Calculations on CsTi₃O₆ (space group C2/m, monoclinic) with DFT (PBEsol) yield a cell volume per atom of 14.4 Å³/atom.

Calculations on the (210) surface of K3NaO (space group Pm-3m) with r2SCAN meta-GGA yield an E_surf of 0.01 J/m².

Calculations on a KTaTeO₆(112) slab (space group Imma, orthorhombic) with r2SCAN meta-GGA yield an E_surf of 1.18 J/m².

Calculations on OsPt₂Sb₂As₂Te₂ (space group P2₁, monoclinic) with HSE06 hybrid DFT yield a calculated minimum direct band gap of 0.57 eV and a calculated E_gap with SO coupling of 0.26 eV.

As measured, PbO2 (Pbcn) has a bulk modulus of 141 GPa (II). With r²SCAN+rVV10, we obtain for scrutinyite (PbO₂) a bulk elastic modulus of 125 GPa.

Calculations on a neutral Al vacancy in MgAl₂₈O₄₂ (space group P3, trigonal) (at the Al-rich extreme) with r2SCAN meta-GGA yield a formation energy E_f of 2.68 eV.

With r²SCANh, we obtain for K₂Li₃MnO₄ (space group I4₁/acd, tetragonal) a magnetic moment of 0.00 Bohr magnetons per atom.

With r²SCAN+rVV10, we obtain for Na3TlCl4 (space group Pm-3m) a calculated bandgap energy of 2.38 eV.

Calculations on Li2MgSiSe4 (space group I-4) with r2SCAN meta-GGA yield a formation energy per atom of -1.14 eV per atom.

With r2SCAN meta-GGA, we obtain for a LaNiSi₂(110) slab (space group Cmcm, orthorhombic) (non-spin-polarized) an E_surf of 1.35 J/m².

Calculations on K₂H₂C(OH)₂ (space group P1̄, triclinic) with r²SCAN+rVV10 yield a formation energy per atom of -0.99 eV per atom.

Calculations on a Ru₃Ge(101̄0) slab (space group P6₃/mmc, hexagonal) with r2SCAN meta-GGA yield an E_surf of 1.51 J/m².

With HSE06 hybrid DFT, we obtain for CaHfW₂N₆ (space group C2/c, monoclinic) a formation energy per atom of -0.91 eV per atom.

With DFT (PBEsol), we obtain for BaCa2NTe (space group P4/mmm) a magnetic moment of 0.00 Bohr magnetons per atom.

Calculations on a neutral Mn vacancy in MnGaAl₃ (space group Imma, orthorhombic) with r2SCAN meta-GGA yield a change in net magnetic moment per vacancy of 3.8 μ_B.

With r²SCAN+rVV10, we obtain for InV₂Cl₆ (space group P2/m, monoclinic) a modulus of rigidity of 8 GPa and a tensile modulus of 20 GPa.

Calculations on U(HPO₃)₂ (space group P3̄m1, trigonal) with r²SCAN+rVV10 yield an energy per unit area required to peel a layer from the bulk of 17.6 meV/Å².

With r2SCAN meta-GGA, we obtain for Cu₃VSe₄ (space group P4̄3m, cubic) a cell volume per atom of 21.7 Å³/atom.

With r2SCAN meta-GGA, we obtain for an Y₃As₂O(111) slab (space group P4/nmm, tetragonal) an electron work function of 3.26 eV.

With r2SCAN meta-GGA, we obtain for ScMg₅ (space group Cmmm, orthorhombic) a formation energy per atom of -0.01 eV per atom.

With r²SCAN+rVV10, we obtain for LiGdAg₈Cd₂Sn₄Se₈S₈ (space group C2, monoclinic) a formation energy per atom of -0.53 eV per atom.

Calculations on Co₃IrSb₄S₄ (space group R3, rhombohedral) with HSE06 hybrid DFT yield a calculated bandgap energy of 1.46 eV.

Calculations on SrMgSi₂O₆ (space group C2/c, monoclinic) with r2SCAN meta-GGA yield a magnetic moment of 0.00 Bohr magnetons per atom.

Calculations on Ti₈Mo₃Ge₄C₉ (space group R3̄m, rhombohedral) with DFT (PBEsol) yield a cell volume per atom of 11.7 Å³/atom.